Computed values

compound; space group; case; method; volume per atom [A^3/atom]
Mo3InTe3; P63/m; -3% biaxial strain in the (0001) plane; PET-OMAD-S (machine-learned potential); 23
TiSn3O8; P2; -; GGA-PBEsol; 12
VCoSi₂ (vanadium cobalt silicide); P4/mmm, tetragonal; -; GGA-PBEsol; 11
GeSi₂; Imm2, orthorhombic; +1.6% (001) biaxial strain; PW91; 22
CrTiNbN₃ (chromium titanium niobium nitride); P3m1, trigonal; -2% (0001) biaxial strain; PET-OMat-S (machine-learned potential); 10
W₂MoSe₉ (tungsten molybdenum selenide); Cmmm, orthorhombic; -; PET-MAD-S 1.6 (machine-learned potential); 31
Bi₂O₂BrI; P4mm, tetragonal; -; PBE+D3(BJ); 23
IrCoNiSi₆ (iridium cobalt nickel silicide); I4mm, tetragonal; -; DFT-LDA; 13